{"formula": "In2Si2O7", "sg": "C2/m", "xc": "DFT-r2SCAN", "temperature coefficient of the band gap at 300 K [meV/K]": -1.11, "zero-point motion correction to the bandgap [meV]": -698, "total bandgap shift (zero-point + thermal) at 300 K [meV]": -887, "change in band gap from 0 to 300 K [meV]": -189, "average high-frequency dielectric constant ε∞": 3.20}
{"formula": "zinc beryllium telluride (ZnBeTe2)", "sg": "Pmn21, No. 31", "case": "mobile electrons", "xc": "HSE06 + spin-orbit coupling", "thermoelectric power (TEP) at 900 K with doping of 1e+18 per cubic centimetre [uV/K]": -718, "thermoelectric power (TEP) at 900 K with doping of 1e+19 per cubic centimetre [uV/K]": -520, "thermoelectric power (TEP) at 900 K with doping of 1e+20 per cubic centimetre [uV/K]": -325, "thermoelectric power (TEP) at 900 K with doping of 1e+21 per cubic centimetre [uV/K]": -144}
{"formula": "Rh(SO4)F", "sg": "P-1, No. 2", "case": "mobile electrons", "xc": "HSE06 + spin-orbit coupling", "peak τ-scaled power factor σS²/τ at 300 K [×10¹⁰ W/(m K² s)]": 23, "peak τ-scaled power factor σS²/τ at 600 K [×10¹⁰ W/(m K² s)]": 43, "peak τ-scaled power factor σS²/τ at 900 K [×10¹⁰ W/(m K² s)]": 54}
{"formula": "sodium platinum oxide (Na2PtO3)", "sg": "Fddd, No. 70", "xc": "DFT-r2SCAN", "Na a-axis RMS displacement at 298 K [angstrom]": 0.091, "Na rms displacement from equilibrium along b, ⟨u_b²⟩^(1/2), at 298 K [angstrom]": 0.094, "Na c-axis RMS displacement at 298 K [angstrom]": 0.089, "Pt a-axis RMS displacement at 298 K [angstrom]": 0.056, "Pt rms displacement from equilibrium along b, ⟨u_b²⟩^(1/2), at 298 K [angstrom]": 0.053, "Pt c-axis RMS displacement at 298 K [angstrom]": 0.051}
{"formula": "K3BiO3", "sg": "I-43m", "xc": "DFT-r2SCAN", "frequency of the strongest Raman-active phonon [cm^-1]": 586, "% of total integrated Raman intensity in the dominant peak": 32, "Raman efficiency of the strongest peak [×10⁻⁹ per cm per sr]": 130, "total Raman scattering efficiency [×10⁻⁹ per cm per sr]": 410, "average high-frequency dielectric constant ε∞": 2.99}
{"formula": "intermetallic Pd2HfIn", "sg": "Fm-3m, No. 225", "xc": "DFT-r2SCAN", "highest phonon energy ħω_max [meV]": 21}
{"formula": "ordered BaTe0.2S0.8", "sg": "C2/m, No. 12", "xc": "r2SCAN+rVV10 and r2SCAN", "Fröhlich electron-phonon coupling parameter for holes": 3.05, "hole-polaron binding energy Eb [meV]": 88, "hole-polaron mass m_pol [m0]": 2.0, "average LO phonon energy [meV]": 28}
{"formula": "barium silver hafnium selenide (BaAg2HfSe4)", "sg": "I222, No. 23", "xc": "r2SCAN+rVV10 and r2SCAN", "frequency of the strongest Raman-active phonon [cm^-1]": 216, "% of total integrated Raman intensity in the dominant peak": 31, "Raman efficiency of the strongest peak [×10⁻⁹ per cm per sr]": 2600, "total Raman scattering efficiency [×10⁻⁹ per cm per sr]": 8300, "average high-frequency dielectric constant ε∞": 6.83}
{"formula": "two-layer pseudowollastonite (calcium metasilicate)", "sg": "C2/c, No. 15", "case": "mobile electrons", "xc": "r2SCAN + spin-orbit coupling", "thermoelectric power (TEP) at 600 K with doping of 1e+18 per cubic centimetre [uV/K]": -490, "thermoelectric power (TEP) at 600 K with doping of 1e+19 per cubic centimetre [uV/K]": -294, "thermoelectric power (TEP) at 600 K with doping of 1e+20 per cubic centimetre [uV/K]": -121}
{"formula": "cerium hafnium oxide (CeHf7O16)", "sg": "P1, No. 1", "case": "at 300 K", "xc": "DFT-r2SCAN", "median MFP of heat-carrying phonons [nm]": 54, "median speed of heat-carrying phonons [km/s]": 2.9, "thermal-conductivity-weighted median phonon lifetime [ps]": 17}
{"formula": "rubidium niobium fluoride (Rb2NbF6)", "sg": "P-3m1, No. 164", "xc": "DFT-HSE06", "high-frequency relative permittivity": 2.18, "real part of the refractive index": 1.48, "Δn": 0.016, "below-gap reflectance": 0.037, "electronic contribution to the polarizability [Å³ per formula unit]": 10.2}
{"formula": "BaTiSi3O9", "sg": "P-6c2", "xc": "DFT-r2SCAN", "largest thickness-shear coupling k² [%]": 0.0, "largest effective e31 of a substrate-clamped film [C m⁻²]": 0.01, "maximum energy harvesting figure of merit [GPa]": 0}
{"formula": "Zn(NO3)2·2H2O", "sg": "P21/c, No. 14", "case": "mobile electrons", "xc": "r2SCAN + spin-orbit coupling", "remark": "The electrons are so heavy that they may hop rather than move in bands, which the calculation assumes", "thermoelectric power (TEP) at 900 K with doping of 1e+18 per cubic centimetre [uV/K]": -825, "thermoelectric power (TEP) at 900 K with doping of 1e+19 per cubic centimetre [uV/K]": -626, "thermoelectric power (TEP) at 900 K with doping of 1e+20 per cubic centimetre [uV/K]": -428, "thermoelectric power (TEP) at 900 K with doping of 1e+21 per cubic centimetre [uV/K]": -226}
{"formula": "BiSb3Te6", "sg": "R3m, No. 160", "case": "at 300 K", "xc": "r2SCAN+rVV10", "lattice thermal conductivity [W/(m K)]": 1.3, "isotope-pure lattice thermal conductivity (LTC) [W/(m K)]": 1.3, "polycrystalline lattice thermal conductivity (100 nm grain size) [W/(m K)]": 1.0, "lattice heat diffusivity [mm²/s]": 1.0, "CV [MJ/(m³ K)]": 1.22, "Cv-weighted anharmonic phonon linewidth as % of frequency": 3.3, "measured": "Bi0.5Sb1.5Te3 (alloy, R-3m): thermal conductivity 0.9 W/(m K) (298 K, lattice part, p-type, excess Te)"}
{"formula": "SrMnSbO6", "sg": "P312", "case": "at 300 K", "xc": "r2SCAN+U", "lattice thermal conductivity [W/(m K)]": 2.9, "isotope-pure lattice thermal conductivity (LTC) [W/(m K)]": 2.9, "polycrystalline lattice thermal conductivity (100 nm grain size) [W/(m K)]": 2.3, "lattice heat diffusivity [mm²/s]": 1.3, "CV [MJ/(m³ K)]": 2.33, "Cv-weighted anharmonic phonon linewidth as % of frequency": 2.3}
{"formula": "indium aluminum oxide (InAlO3)", "sg": "Pnma, No. 62", "xc": "DFT-r2SCAN", "frequency of the highest phonon mode [cm^-1]": 759, "highest LO phonon frequency at Γ [cm^-1]": 759, "DOS-weighted average phonon frequency ωav [cm^-1]": 402, "TD derived from the average phonon frequency [K]": 771, "maximum phonon gap [cm^-1]": 0, "energy of zero-point lattice vibrations [meV atom⁻¹]": 74.8}